Calculated properties

compound & symmetry & system & method & volume [Å³/atom] \\
\hline
TiNbC & Cm & - & HISS & 13.3 \\
Cd2InAl3O8 & R-3m, no. 166 & - & PET-OMat-S (machine-learned potential) & 11.7 \\
CaS2 (calcium disulfide) & Cmcm, no. 63 & - & r2SCAN+D3(BJ) & 23.9 \\
B3As2Sb & Imm2, no. 44 & +2.4% biaxial strain parallel to (010) & r²SCAN & 15.7 \\